First-principles data

According to BLYP, NaRuF6 (R-3, No. 148) has a magnetic moment per atom of 0.38 μ_B/atom.
At the GGA-PBEsol level, BaIrPdO6 (P312, No. 149) (ε_biax = -1.6% in the (0001) plane) shows a magnetic moment per atom of 0.31 μ_B/atom.